{"compound": "SrMgAu₂In₂", "space_group": "P3̄m1", "method": "hybrid DFT (HSE06)", "calculated band gap Eg [eV]": 0.00}
{"compound": "NaLuRuH₆", "space_group": "F4̄3m", "system": "+4.5% shear strain between [110] and [001]", "method": "HISS+SOC", "calculated band gap Eg [eV]": 4.67}
{"compound": "FeRh4Ge3", "space_group": "P4/mmm", "system": "on the lattice of FeCo4Ge3", "method": "HSEsol", "calculated band gap Eg [eV]": 0.00}
{"compound": "LaNiAl₂", "space_group": "Cmcm", "method": "HISS", "calculated band gap Eg [eV]": 0.00}
{"compound": "Zr3S4Se2", "space_group": "P3m1", "method": "HISS", "calculated band gap Eg [eV]": 1.63}
{"compound": "PbZnBr₂I₂", "space_group": "C2/m", "method": "DD-PBE0", "calculated band gap Eg [eV]": 3.37}
{"compound": "chalcopyrite-type ZnSiP₂", "system": "+1.6% uniaxial strain along [100], other dimensions held", "method": "HLE17", "calculated band gap Eg [eV]": 2.27, "observed": "ZnSiP2 (chalcopyrite, I-42d): band gap 2.13 eV (300 K, pseudodirect, undoped)"}
{"compound": "NaCaCdSb", "space_group": "F4̄3m", "system": "on the lattice of NaCaCdBi", "method": "HSEsol", "calculated band gap Eg [eV]": 0.26}